Simulation summary

According to r²SCAN, an O atom (bonded to 2 In and 1 Ga; 2.34 Å from the defect) at interstitial H (charge +1; as a hydroxyl; nearest metals In at 2.5 Å, In at 2.6 Å, In at 2.7 Å, Zn at 2.9 Å and Ga at 3.2 Å) in InGaZnO4 (amorphous, low density, 4.75 g/cm³) (remark: such values missed their lab check; a learned potential made the glass) has a quadrupole coupling C_Q of ¹⁷O of 4.91 MHz and a field-gradient asymmetry η of 0.34.